Within DFT-PBEsol, Al2Ru3Nb in Cmmm (ε_[001] = +2.4%, uniaxial) is found to have a N(E) within ~0.2 eV of EF of 0.388 states/eV per atom, an E_strained − E_unstrained of 7.274 meV/atom and an applied uniaxial stress (σ > 0 for tension) of 6.871 GPa. Within DFT-PBEsol, BeCe2As2Te in P-6m2 is found to have a unit-cell parameter a of 4.476 Å, a lattice parameter c of 10.63 Å, a ρ_calc of 5.100 g cm⁻³, an average nearest-neighbor distance of 2.534 Å, a shortest Be–X distance (X in the first shell) of 2.064 Å and a maximum first-shell Be–neighbour separation r_max of 2.064 Å. Within MACE-MPA-0 (machine-learned potential), ZnMnTe2 in Cm (-0.75% biaxial strain parallel to (010)) is found to have an E_strained − E_unstrained of 0.754 meV/atom and an average in-plane stress (σxx + σyy)/2 (tensile > 0) of -0.512 GPa. Within PW91, Ru2B3 in P63/mmc (-1% biaxial strain parallel to (10-10)) is found to have a N(E) within ~0.2 eV of EF of 0.202 states/eV per atom. NbTaZr2N4 in Pmm2 (+2% biaxial strain parallel to (001)) was studied in PET-MAD-S 1.6 (machine-learned potential), where its average volume per atom equals 11.6 Å³ per atom. SnCuO2 in P4mm (at a pressure of 2 GPa) was studied in r2SCAN+rVV10, where its N(E) within ~0.2 eV of EF equals 0.390 states/eV per atom and its mean magnitude of the group velocity on the Fermi surface equals 3.716 10⁵ m/s. Sn2GaMn2 in Cmce was studied in DFT-PBE, where its highest spin moment of any atom equals 2.620 μB. Ta2O5 in Pmmn was studied in DFT-PBEsol, where its average electron effective mass equals 0.41 m_0. Within DFT-PBEsol, Ni2FeO4 in Fd-3m (+1.5% biaxial strain parallel to (001)) (remark: doubtful) is found to have a N(E) within ~0.4 eV of EF of 0.765 states/eV per atom, an E_strained − E_unstrained of 1.248 meV/atom and an average in-plane stress (σxx + σyy)/2 (tensile > 0) of 1.656 GPa. Within DFT (LDA), Al3Ga3N2P4 in Cm (-0.8% biaxial strain parallel to (010)) is found to have a maximum first-shell P–neighbour separation r_max of 2.414 Å and a strain perpendicular to the (010) plane of 0.639 %. V2Sc2GeSi in P4mm (ε_[100] = +2%, uniaxial) was studied in PET-OMat-S (machine-learned potential), where its average volume per atom equals 16.9 Å³ per atom. Within DFT (LDA), YScTa2O8 in P2 (-0.75% uniaxial strain along [100]) is found to have an E_strained − E_unstrained of 0.212 meV/atom and an applied uniaxial stress (σ > 0 for tension) of -1.086 GPa. Within DFT-PBE, Sc5YN6 in P4/mmm (remark: doubtful: it includes the strain energy of another functional's geometry) is found to have a heat of formation of -1.84 eV/atom. BiInCo3Ag in P-6m2 was studied in PET-OMat-S (machine-learned potential), where its lowest ω_opt(Γ) (< 0 if imaginary) equals -40.15 cm-1. WCdZn2O6 in Imm2 was studied in DFT-PBEsol, where its average electron effective mass equals 0.43 m_0. Within DFT-PBE, Ruddlesden-Popper SnSr2O4 in I4/mmm (-0.75% biaxial strain parallel to (001)) is found to have an average volume per atom of 15.2 Å³ per atom.